DFT results

## cleavage of the Y–O bond by aqueous F⁻ in the YCl2(H2O)-OY(OH)2(H2O) cluster model of Y2O3, 3 additional explicit water molecules, 1 M etchant, pathway in which the metal first binds the incoming group
B3LYP-D4/C-PCM results
remark: this method missed its lab check; the metal has fewer neighbors than in many solids, so may react far more easily than its film; the metal may hold too few waters; ωB97M-V's barriers on metals are below measured ones; forms with a further bridge, which can be much lower, were left out
Gibbs energy rise at 25 °C (between the two points that set ωB97M-V's barrier): 53.1 kJ/mol

## the aqueous cleavage of the B-O bond of B(OH)2-OSi(OH)3 (a cluster model of borosilicate glass) by F⁻, 6 further explicit waters, etchant at 1 mol/L, associative path
PBE0-D3(BJ)/SMD//B3LYP-D4 results
remark: this method missed its lab check
Gibbs energy of the reactant complex relative to the separated reactants (25 °C): -3.5 kJ/mol
Gibbs energy of the first transition state relative to the separated reactants (B-F forms, 25 °C): 26.3 kJ/mol
Gibbs energy of the intermediate relative to the separated reactants (adduct, 25 °C): -7.9 kJ/mol
Gibbs energy of the second transition state relative to the separated reactants (B-O breaks, 25 °C): 46.5 kJ/mol
Gibbs energy of the product complex relative to the separated reactants (25 °C): -1.2 kJ/mol

## amorphous InGaZnO4 (a-InGaZnO4), Zn atom (bonded to 5 O; 3.68 Å from the defect) at an O vacancy with one H 2.4 Å away (charge -1; as H on metal; the missing O was bonded to 3 In and 1 Ga; the metals nearest to the vacant site are Ga at 1.4 Å, In at 1.9 Å, In at 2.1 Å, In at 2.5 Å and Ga at 3.4 Å)
r²SCAN results
remark: such values missed their lab check; a learned potential made the glass; it may ionize in a larger cell; metals trap two of the electrons, and in HSE06 such forms are almost never as stable as charge +1
quadrupole coupling C_Q of ⁶⁷Zn: 28.4 MHz
field-gradient asymmetry η: 0.53

## orthorhombic diantimony triselenide, Hf_Sb defect, substituting at Wyckoff site 4c with 5 Se around it at a mean 2.84 Å, best-case growth environment for doping, Hf at -3.67 eV and Sb at 0 eV versus their elemental reservoirs
r2SCAN+rVV10 with HSE06 band edges results
remark: not checked against measurements
formation energy with Fermi level at valence band top (charge +1): 0.06 eV
formation energy with Fermi level at valence band top (charge -1): 2.46 eV
formation energy with Fermi level in mid gap: 0.76 eV

## amorphous indium zinc oxide with an atomic In:Zn ratio of 1:2, H atom (neighbours Zn at 1.68 Å (which has 3 O), Zn at 1.74 Å (4 O), In at 1.95 Å (3 O); nearest O at 2.49 and 2.65 Å) at an O vacancy with two H 4.1 and 4.2 Å away (charge 0; as two H on metals; the missing O was bonded to 4 In; the metals nearest to the vacant site are In at 2.3 Å, In at 2.6 Å, In at 2.6 Å, In at 2.8 Å and Zn at 3.0 Å)
r²SCAN results
remark: such values missed their lab check, which had only other elements; a learned potential made the glass
quadrupole coupling C_Q of ²H: -0.055 MHz
field-gradient asymmetry η: 0.23

## 4H-carborundum, pair made of a vanadium dopant on a Si site and an interstitial H atom, k configuration on the Si sublattice, M(q = +2) = 0 μ_B, M(q = +1) = 1 μ_B
HSE06 results
remark: such values missed their lab check
emission width at 0 K (electron capture at charge +2): 0.35 eV

## clean cubic TaN(100) in a distorted geometry, adsorbed atomic Cl, areal coverage of 0.65 per square nanometer
r2SCAN on r2SCAN+rVV10 geometries results
remark: the thin slab distorts; the surface is metastable, as it has a lower form
work function with the adsorbate: 3.71 eV

## diffusion of the pair of substitutional Sn and a vacancy on Ni sites along the (011) twin boundary in MnP-type NiSi
r²SCAN results
remark: not checked against measurements; the defect's lowest form includes an antisite, and might come apart
segregation energy from the same defect in bulk NiSi (negative if bound): -0.80 eV

## bilayer of MoSiGeN4 (N-Si-N-Mo-N-Ge-N from the bottom) on WSi2N4 in AbBcBbA BcCaCcB stacking, atomic planes listed from the bottom, A/B/C for anions, layers strained to share one in-plane unit cell
r2SCAN+rVV10 results
remark: not checked against measurements
interlayer spacing between the facing atomic planes: 2.988 Å
electrostatic potential step (vacuum above minus below): -434.0 mV
interlayer shear mode of rigid layers: 16.7 cm-1
interlayer breathing mode of rigid layers: 29.9 cm-1
electron transfer from the lower layer to the upper: -2.94 ×10¹² cm⁻²

## α-PdCl2(110), reaction Pd* + 2 Cl* + PEt3(g) → Pd vacancy + PdCl2(PEt3)(g) at a top Pd atom (originally bonded to 4 Cl), 1.55 nm² cell
r2SCAN+rVV10 results
remark: not checked against measurements
overall reaction energy per atom removed: 1.80 eV

## amorphous indium gallium zinc oxide with an atomic ratio of In:Ga:Zn = 2:3:1, Ga atom (bonded to 4 O; 3.54 Å from the defect) at an O vacancy holding two H (charge +2; as one H on metal and a hydroxyl; the missing O was bonded to 2 In and 2 Ga; nearest metals Ga at 1.9 Å, Ga at 2.4 Å, In at 2.5 Å, In at 3.0 Å and In at 3.4 Å)
r²SCAN results
remark: not checked against measurements; a learned potential made the glass; without the cell's charged background, about 0.2 eV higher per unit of positive charge; with the core hole its sign may differ
initial-state Ga 1s binding-energy shift (relative to its element's mean in the defect-free film): 0.36 eV
initial-state Ga 1s binding-energy shift (relative to the same atom without the defect): 0.04 eV

## (010) β-Ga2O3 hydroxylated to 5.8 bridging and 5.8 terminal OH/nm², surface O atom (bonded to H and Ga, and to Sn of the adsorbate; donating an H bond to O; 0.5 Å below the adsorbate-free surface's top heavy atom) beside the adsorbed product of the step O-Sn(NMe2)3* + H2O → O-Sn(NMe2)2(OH)* + HNMe2 (earlier: Sn(NMe2)4 binds at O-H and loses NMe2 as HNMe2), areal coverage of 0.73 per square nanometer
HSE06 ΔSCF on r2SCAN+rVV10 geometries results
remark: its lab check passed, but had no case like this; the product may have lower forms
core-level O 1s binding energy (from the vacuum level of the adsorbate-free surface, calibrated to one measured line): 536.84 eV
core-level O 1s binding-energy shift (relative to the substrate's own line): 1.08 eV

## the reaction HfCp(NH)* + H* → Hf(NH)* + CpH* on Hf/N-terminated HfN(100)
harmonic transition-state theory on RPBE//rev-vdW-DF2 results
remark: the saddle is only one stage's, and another may be higher; DFT didn't follow the whole path
log10 of the forward rate constant in s⁻¹ (200 °C, per site at unit coverages): -13.4
log10 of the forward rate constant in s⁻¹ (300 °C, per site at unit coverages): -9.0
log10 of the forward rate constant in s⁻¹ (400 °C, per site at unit coverages): -5.9
log10 of the backward rate constant in s⁻¹ (300 °C, per site at unit coverages): 9.3

## titanium disilicide (space group No. 63), isolated [100] wire in vacuum, 0.78 nm in diameter,, 12-atom Ti4Si8 repeat unit
r²SCAN results
remark: magnetic here, unlike the bulk, perhaps spuriously
density of states at the Fermi level: 0.346 states/(eV atom)

## adsorbate-free W (110) facet, C atom (bonded to 2 H and 2 C) of intact adsorbed Si(nPr)Cl3, areal coverage of 0.88 per square nanometer
r2SCAN+rVV10 results
remark: at best metastable, as a reacted form is lower
shortest bond length C-H: 1.09 Å
longest bond length C-H: 1.10 Å
shortest bond length C-C: 1.52 Å
longest bond length C-C: 1.53 Å
height above the adsorbate-free surface's top heavy atom: 3.9 Å

## non-crystalline Zr2Al2O7, reaction Zr-O + H2 → Zr-H + H-O of one molecule with one Zr-O bond, at one 2.12 Å bond chosen for a low-lying TS, where the attacked Zr has 6 O neighbors and the leaving O has 2 Al and 1 Zr, at 108° and 130° to the bond
PBE0-D3(BJ) on r2SCAN+rVV10 geometries results
remark: barely checked against measurements; a learned potential made the glass; probably about 0.2 eV too low, to judge by coupled cluster on molecules; the search is unsure in glasses with a metal; the attacked bond doesn't fully break
transition-state energy (relative to the free gas and the empty glass): 1.09 eV
activation barrier (from the molecule's lowest state beside the bond): 0.82 eV

## surface reaction CH3CNCH2_ads → CH3CNCH_ads + H_ads on CoSi2(110), Co/Si termination
harmonic transition-state theory on r2SCAN+rVV10//rev-vdW-DF2 results
remark: the same calculation in rev-vdW-DF2 missed its lab check on barriers
log10 of the forward rate constant in s⁻¹ (200 °C): 5.0
log10 of the forward rate constant in s⁻¹ (300 °C): 6.5
log10 of the forward rate constant in s⁻¹ (400 °C): 7.5
log10 of the backward rate constant in s⁻¹ (300 °C, per site at unit coverages): 7.2

## alpha-aluminium trifluoride, C_F defect, Δμ_i = 0 for all elements, relative to the elemental phases
HSE06 results
remark: an unsure finite-size correction; not checked against measurements
formation energy with Fermi level at valence band top (charge +5): -6.62 eV

## wz-AlN:Sr,Si with 4.17% Sr and 4.17% Si as percentages of all cation sites, fully relaxed, one Al44Sr2Si2N48 SQS, lowest unconstrained polarization switching pathway found for 48 f.u.
PBEsol results
remark: not checked against measurements
switching barrier: 88.4 meV per formula unit

## mono-Cl-terminated Si(111), one Cl per top-layer Si, etch step (*Si)SiCl3 → *SiCl + SiCl2(g) (SiCl2 leaving; once the site has reacted with 2 HCl), 1.15 nm² slab cell
RPBE//r2SCAN+rVV10 results
remark: r2SCAN+rVV10 missed its lab check on barriers; includes the strain of a crowded layer
activation barrier (from an intermediate): 0.41 eV

## interstitial titanium close to the interface of SiO2 with the (001) face of silicon (model 2), 1.0 Å into the Si from interface 1, bonded to 3 O + 1 Si at charge +2, bonded to 3 O + 1 Si at charge -1
HSE06 results
remark: one site in one model
transition level above valence band of Si (+1/-1): 0.84 eV
transition level below conduction band of Si (+1/-1): 0.29 eV
transition level above valence band of amorphous SiO2 (+1/-1): 4.60 eV
transition level below conduction band of amorphous SiO2 (+1/-1): 2.87 eV

## dissociation of adsorbed Zr(C2H5)F3 into Zr(C2H4)F3* and H* on Al-terminated ZrAl3(110) (D0₂₃ structure)
r2SCAN+rVV10//rev-vdW-DF2 results
remark: the same calculation in rev-vdW-DF2 missed its lab check; the barrier may be too low, as DFT didn't follow the whole path
activation barrier from the adsorbed reactant: 0.58 eV

## amorphous indium gallium zinc oxide with an atomic ratio of In:Ga:Zn = 3:2:1, O atom (bonded to 1 Ga and 2 Zn; 3.23 Å from the defect) at an O vacancy holding one H (charge -1; as H on metal; the missing O was bonded to 1 In, 1 Ga and 2 Zn; nearest metals Ga at 1.8 Å, Zn at 2.1 Å, In at 2.4 Å, Zn at 2.7 Å and Ga at 3.2 Å)
HSE06 on r2SCAN geometries results
remark: such values missed their lab check; a learned potential made the glass; it may ionize in a larger cell; metals trap two of the electrons, and in HSE06 such forms are almost never as stable as charge +1; the sign means little, as η is near 1
quadrupole coupling C_Q of ¹⁷O: -4.15 MHz

## a shorted capacitor of polar (Pca21) ZrO2 (001) between Mo(110) electrodes, 8 cation planes thick, bcc Mo strained to fit the film, abrupt single-domain model, polarization counted from cubic fluorite, with 1 O added for each outermost cation at its top interface, polarized toward the top interface
LDA on r2SCAN+rVV10 geometries results
remark: not checked against measurements
shift of the top interface's electron barrier from the stoichiometric interface's: 0.04 eV

## amorphous indium gallium zinc oxide with an atomic ratio of In:Ga:Zn = 2:1:3, O atom (bonded to 3 In and 1 Zn; 3.17 Å from the defect) at an O vacancy holding two H (charge +2; as one H on metal and a hydroxyl; the missing O was bonded to 2 In and 2 Zn; nearest metals In at 2.1 Å, In at 2.2 Å, Zn at 2.6 Å, Zn at 3.1 Å and Zn at 3.2 Å)
r²SCAN results
remark: such values missed their lab check; a learned potential made the glass
quadrupole coupling C_Q of ¹⁷O: 2.10 MHz
field-gradient asymmetry η: 0.51

## AlH3(N(CH3)3)* on Cl-precovered Ir(111) (6.8 Cl/nm²), slab cell with a surface area of 1.03 nm²
rev-vdW-DF2 results
remark: an adsorbed state may be short-lived; it may split as it lands
net Bader charge on the adsorbate: 1.54 e
work function change on adsorption: -1.43 eV
highest harmonic wavenumber of the adsorbate: 3058 cm-1

## alpha-Al2O3 (space group R-3c), Pt on Al's site, charge 0, spin 1/2, about C1 symmetry, nucleus: O with 3 Al at 1.84 to 1.99 Å and 1 Pt at 2.00 Å, 2.0 Å from the atom with the most spin, mean of 2 alike
DD-PBE0 on HSE06 geometries results
isotropic ¹⁷O hyperfine coupling a: -10.6 MHz
axial ¹⁷O hyperfine coupling b (A∥ = a + 2b): -3.01 MHz
quadrupole coupling eQVzz/h of ¹⁷O: -5.01 MHz
net spin on the atom (in its Voronoi cell): 0.013 electrons

## gas-phase dissociation Hf(CF3)(NMe2)3 → Hf(CF3)(NMe2)2 + NMe2
ωB97M-V//ωB97X-D3(BJ) results
remark: not checked against measurements
bond dissociation energy at 0 K: 4.37 eV

## amorphous indium gallium zinc oxide with an atomic ratio of In:Ga:Zn = 2:1:1, In atom (with a share of the trapped electrons; neighbours O at 2.13, 2.16, 2.24 and 2.28 Å; nearest metal Zn at 2.85 Å; 1.81 Å from the defect) at an O vacancy (charge 0; the missing O was bonded to 3 In and 1 Zn; nearest metals In at 1.8 Å, Zn at 2.1 Å, In at 2.3 Å, In at 2.3 Å and Ga at 3.3 Å)
r²SCAN results
remark: such values missed their lab check, which had only other elements; a learned potential made the glass
quadrupole coupling C_Q of ¹¹⁵In: -339 MHz
field-gradient asymmetry η: 0.44

## [Co(C7H4O3)(H2O)4] in aqueous solution, octahedral, quartet, ligand bound by 1 carboxyl O and 1 phenolic O; ligand, in any protonation state: salicylate
ωB97M-V/SMD//B3LYP-D4 with 12 explicit outer waters results
total intrinsic atomic orbital charge on the outer waters: 0.11 e

## HfO2(-111) (monoclinic, clean surface), N atom (bonded to H, C and Si, and to Hf of the surface; donating an H bond to O; one of 2 alike) of intact adsorbed SiH2(NHtBu)2, areal coverage of 0.76 per square nanometer
r2SCAN on r2SCAN+rVV10 geometries results
remark: at best metastable, as a reacted form is lower
Bader charge of N (ground state): -1.54 e
Bader charge of N (with the core hole, counting its charge): -1.38 e
adsorbate's gain of Bader electrons with the core hole (which overstates the charge transfer): 0.20
range of the initial-state N 1s shifts over the like atoms (highest less lowest): 0.34 eV

## SiH2Cl adsorbed on the Cl-precovered (8.0 nm⁻²), Si-terminated (112) surface of tetragonal WSi2, slab cell with a surface area of 1.24 nm²
optB88-vdW//rev-vdW-DF2 results
remark: the same calculation in rev-vdW-DF2 missed its lab check on clean surfaces; the surface itself rearranges; the layer rearranges into a higher form than its reference, and a lower one may exist; the layer has a lower arrangement that the search missed; may include a further rebuilding of the surface
formation energy (against SiH4(g), HCl(g) and H2(g)): -1.07 eV
change in adsorption energy from the clean surface (positive if weaker): 0.69 eV